[r2SCAN with HSE06 band edges] zircon (ZrSiO4), point defect As_{O} (remark: a further charge may be stable; this method missed its lab check): maximum stable charge state, q_max = 5 e, lowest stable charge state = -1 e
[r2SCAN+rVV10 with HSE06 band edges] 2H-MoSe2 (space group P63/mmc), Cl on Se's site (remark: this method missed its lab check): maximum stable charge state, q_max = 1 e
[DD-RSH-CAM] α-Ga2O3 (space group R-3c), point defect Cu_{Ga} (remark: the carriers may be the host's own; a charge may not be stable; this method missed its lab check): maximum stable charge state, q_max = 2 e
[DD-RSH-CAM] β-SiC, point defect Fe_{Si} (remark: a charge may not be stable; this method missed its lab check): maximum stable charge state, q_max = 2 e
[r2SCAN+rVV10 with HSE06 band edges] 2H-MoS2 (space group P63/mmc), point defect Br_{S} (remark: this method missed its lab check): maximum stable charge state, q_max = 1 e
[r2SCAN with HSE06 band edges] HfO2 (space group Pca21), interstitial Ta (remark: a lower state may be missing; a further charge may be stable): maximum stable charge state, q_max = 5 e, lowest stable charge state = -1 e
[HSE06 hybrid DFT] zinc-blende AlP (space group F-43m), point defect C_{i} (remark: a lower state may be missing; a charge may not be stable; this method missed its lab check): maximum stable charge state, q_max = 2 e, lowest stable charge state = -2 e
[r2SCAN with HSE06 band edges] cubic Y2O3 (space group Ia-3), point defect Ti_{i} (remark: a lower state may be missing; a further charge may be stable): maximum stable charge state, q_max = 4 e, lowest stable charge state = 1 e
[DD-RSH-CAM] fluorite CaF2, point defect Ge_{Ca} (remark: a further charge may be stable): maximum stable charge state, q_max = 2 e, lowest stable charge state = -4 e
[r2SCAN with HSE06 band edges] zirconium oxide (ZrO2) (space group P42/nmc), point defect Bi_{Zr} (remark: this method missed its lab check): maximum stable charge state, q_max = 1 e, lowest stable charge state = -1 e
[r2SCAN with HSE06 band edges] anatase TiO2, point defect Ir_{Ti} (remark: the carriers may be the host's own; a charge may not be stable): maximum stable charge state, q_max = 5 e
[HSE06 hybrid DFT] diamond (C), point defect Nb_{C}: maximum stable charge state, q_max = 1 e, lowest stable charge state = -1 e